Simulation summary

GaSc2AlO6 (R3) was studied in MACE-MPA-0 (machine-learned potential), where its formation energy equals -3.1 eV/atom.

rhombohedral ordered Al0.5In0.5GaO3 (R3) was studied in DFT (r2SCAN) (remark: doubtful: it includes the strain energy of another functional's geometry), where its formation energy equals -2.3 eV/atom.

Within MACE-MPA-0 (machine-learned potential), triclinic ordered ZnSi0.25Ge0.75N2 (P1) is found to have a formation energy of -0.4 eV/atom.

Within PBEsol+D3(BJ), GeSiO4 (P21/c) (remark: doubtful: it includes the strain energy of another functional's geometry) is found to have a formation energy of -2.3 eV/atom.

monoclinic ordered BiScS1.5Te1.5 (Cm) was studied in PET-OMat-S+D3(BJ) (machine-learned potential), where its formation energy equals -0.9 eV/atom.

Within AM05, monoclinic AsPSiZn (Cc) (remark: doubtful: it includes the strain energy of another functional's geometry) is found to have a formation energy of -0.2 eV/atom.

Within DFT-LDA, trigonal Ba3Nb2O9Sr (P-3m1) (remark: doubtful: it includes the strain energy of another functional's geometry) is found to have a formation energy of -3.3 eV/atom.

triclinic AgAuK2O4 (P-1) was studied in DFT (PBEsol) (remark: doubtful), where its formation energy equals -0.7 eV/atom.

Within DFT (r2SCAN), 2H-Si0.5Ge0.5 is found to have a formation energy of 0.0 eV/atom.

Within rev-vdW-DF2, monoclinic ordered Hf0.5Zr0.5SeTe (P2/m) (remark: doubtful: it includes the strain energy of another functional's geometry) is found to have a formation energy of -1.1 eV/atom.

Within DFT (PBE), tetragonal Al4CuPt (I422) is found to have a formation energy of -0.4 eV/atom.

Within revPBE, rhombohedral ordered Ta0.5Nb0.5C (R-3m) (remark: doubtful: it includes the strain energy of another functional's geometry) is found to have a formation energy of -0.6 eV/atom.

Within DFT (PBEsol), RuNiSi2 (P21) is found to have a formation energy of -0.7 eV/atom.

orthorhombic ordered Al0.5Ga0.5P0.75As0.25 (Amm2) was studied in MS2, where its formation energy equals -0.6 eV/atom.

A 2D form of hexagonal SeTeW (P6_3mc) (1 layer thick) was studied in r²SCAN+rVV10 (remark: doubtful: it includes the strain energy of another functional's geometry), where its formation energy equals -0.2 eV/atom.

Within MACE-MPA-0 (machine-learned potential), rhombohedral CNVW (R3m) is found to have a formation energy of -0.4 eV/atom.

Within DFT (PBEsol), rhombohedral CNNbTa (R-3m) is found to have a formation energy of -0.9 eV/atom.

orthorhombic Co2MnP2W (Pmn2_1) was studied in SevenNet-l3i5 (machine-learned potential), where its formation energy equals -0.6 eV/atom.

Within DFT (PBEsol), cubic Br3CsSc (Pm-3m) is found to have a formation energy of -1.8 eV/atom.

Heusler Fe2SnTi was studied in MACE-MPA-0 (machine-learned potential), where its formation energy equals -0.2 eV/atom.

rhombohedral BiSbSnTe4 (R3m) was studied in optB88-vdW (remark: doubtful: it includes the strain energy of another functional's geometry), where its formation energy equals -0.2 eV/atom.

Within PET-MAD-S 1.6 (machine-learned potential), monoclinic BiSb3Te6 (Cm) (remark: doubtful: it includes the strain energy of another functional's geometry) is found to have a formation energy of -0.1 eV/atom.

TaNbW2Se8 (Pmm2) was studied in DFT (PBE) (remark: doubtful: it includes the strain energy of another functional's geometry), where its formation energy equals -0.7 eV/atom.

Within DFT (r2SCAN), In2AlGaO6 (R3) (remark: doubtful: it includes the strain energy of another functional's geometry) is found to have a formation energy of -2.2 eV/atom.